[DFT (PBEsol)] hexagonal Ag3Al5 in P-6m2: volume = 16 Å³ per atom